DFT results

Si(110), with one H on each top Si atom, etch step (*Si)(*SiH)SiF2 + H2O2(g) → (*SiH)SiF2(OH) + *Si(OH) (H2O2 breaking the Si-Si back bond; once the site has reacted with 1 HF), 1.25 nm² cell
functional: r2SCAN+rVV10
ZPE correction to E_ads (before reaction): 0.05 eV
ZPE correction to ΔE_rxn (product relative to separated reactants): 0.06 eV

H-terminated Ge(111) with one H per top-layer Ge atom, etch step (*Ge)2GeI2 + HI(g) → (*Ge)GeI3 + *GeH (HI breaking the Ge-Ge back bond; once the site has reacted with 1 HI), 1.25 nm² cell
functional: r2SCAN+rVV10
zero-point energy correction to the pre-reaction adsorption energy: 0.02 eV
ZPVE correction to ΔE_rxn (product relative to separated reactants): 0.06 eV